DFT results

| formula | symmetry | case | functional | result |
|---|---|---|---|---|
| TaBSe | R-3m, no. 166 | 2D sheet, 2L | HSE06+D3(BJ) | density of states within about 0.2 eV of the Fermi level 0.156 states/eV per atom |
| CuCoHf2Ge2 | P3m1, no. 156 | - | PBEsol | density of states within about 0.2 eV of the Fermi level 0.244 states/eV per atom; shear modulus (Hill average) 90.91 GPa; Young's modulus (Hill average) 229.3 GPa; elastic constant C11 290.7 GPa; elastic constant C12 125.3 GPa; elastic constant C13 96.01 GPa |